Crystal, Space group, Case, Theory, ΔEf [eV per atom]
Sr₄CaCdN₂Bi₂, #123, 1 + 1 superlattice, DFT (PBEsol), -0.83
Li2TaNbO4, P-3m1, 2 + 2 superlattice, r2SCAN meta-GGA, -2.65